formula & system & functional & remark & result \\
\hline
mono-H-terminated Si(111), one H per top-layer Si & etch step (*Si)SiF3 + H2O2(g) → *Si(OH) + SiF3(OH)(g) (H2O2 breaking the last Si-Si back bond; once the site has reacted with 2 HF), 1.15 nm² cell & r2SCAN+rVV10 & not checked against measurements & E$_{ads}$ of the reactant prior to reaction (more negative = stronger binding) -0.31 eV; overall reaction energy, separated reactants to separated products -5.24 eV; energy of the adsorbed products relative to the separated reactants, before desorption -5.67 eV; desorption energy of the product molecule 0.43 eV \\
Cl-covered Si(001)-2×1 & reaction Si2H6(g) + Cl* → SiH3* + SiH3Cl(g) (exchange with a surface group; the two bonds swap partners) at a surface Ge atom next to Ge, 2.36 nm² cell & RPBE//r2SCAN+rVV10 & not checked against measurements & adsorption energy before reaction, E(adsorbed) − E(separated) 0.14 eV; reaction energy ΔE, separated reactants → separated products -0.48 eV; E(adsorbed products) − E(separated reactants), before desorption 0.70 eV \\
hydroxylated (101) surface of α-cristobalite SiO$_2$, 4.9 OH nm⁻², all single silanols & reaction Mo(CO)6 → Mo(CO)5* + CO (neutral ligand's displacement), 1.63 nm² cell & rev-vdW-DF2//r2SCAN+rVV10 & not checked against measurements & adsorption energy before reaction, E(adsorbed) − E(separated) -0.43 eV; reaction energy ΔE, separated reactants → separated products 0.55 eV; E(adsorbed products) − E(separated reactants), before desorption 0.40 eV; desorption energy E$_{des}$ (gaseous product) 0.15 eV \\
OH-covered amorphous HfO$_2$ (6.7 nm⁻²) & etch step HCl(g) → Cl (on 1 Hf) + H (on 1 O) (HCl splitting its H-Cl bond, starting over Hf and O), 1.19 nm² cell & ωB97M-V//r2SCAN+rVV10 & not checked against measurements; one patch of a glass that a learned potential made & E$_{ads}$ of the reactant prior to reaction (more negative = stronger binding) -0.38 eV; reaction energy from the separated reactants to the product -1.14 eV \\